First-principles data

We ran HSE06 (our DFT code, free layers: 2, k points: 12, layers: 4) on atomic oxygen on a Hf monolayer on Nb/Hf(0001) (remark: may be unconverged) and found that its work function shift at 1/4 ML coverage is -0.24 eV.

We ran the mean of r2SCAN and BEEF-vdW on the nickel (111) surface with adsorbed O from an O$_{2}$ exposure of 100 × 10⁻⁶ Torr·s at 250 K (remark: a bulk oxide is more stable) and found that its differential adsorption energy ΔE$_{diff}$ of the last O adatoms is -1.17 eV and its mean adsorption energy of oxygen is -1.99 eV.

We ran MP2 (PySCF) on the HF reaction at F$_{2}$Si in the fluorine-capped cyclic Si$_{2}$O$_{2}$ cluster and found that its E$_{a}$ is 0.487 eV.

We ran PET-MAD (a learned potential, grain ang: 18, relaxed ang: 12) on Σ9(114) Mo GB + S_Mo (loose site) and found that its segregation energy per point defect is -1.38 eV, its specific grain-boundary energy is 0.8 J/m2 and its grain boundary excess volume is 1.26 angstrom.